First-principles data

We ran DFT (PBEsol) on the (001) surface of Pd8AgZn2 [Immm] (11.9 Å film) and found that its work function is 5.05 eV.

When Zr substituting for Ca in Ba2CaMg3 [P4/mmm] (11.1% Zr) is calculated with DFT (PBEsol), the DOS within ~0.4 eV of E_F is 0.946 states/eV per atom.

When Pd7Al3 [C2/m] is calculated with HSE06 hybrid DFT, the calculated energy band gap is 0.00 eV.

We ran DFT (PBEsol) on NaCrF₆ [Fm-3m] and found that its formation energy per atom is -2.45 eV atom⁻¹.